Calculated properties

| Compound | Case | Method | Remark | In 1s binding energy shift in the initial-state approximation, relative to the In mean in the pristine film [eV] | Initial-state In 1s core-level binding energy shift relative to the same atom in the defect-free structure [eV] |
|---|---|---|---|---|---|
| low-density a-InGaZnO4 model with ρ = 4.75 g·cm⁻³ | In atom (bonded to 5 O; 3.81 Å from the defect) at an O vacancy holding one H (charge -1; as H on metal; the missing O was bonded to 2 In and 1 Ga; nearest metals Ga at 1.6 Å, In at 2.3 Å, Ga at 3.3 Å, In at 3.6 Å and In at 3.7 Å) | r2SCAN | not checked against measurements; a learned potential made the glass; metals trap two of the electrons, and in HSE06 such forms are almost never as stable as charge +1; without the cell's charged background, about 0.2 eV higher per unit of positive charge; with the core hole its sign may differ | -0.23 | -0.27 |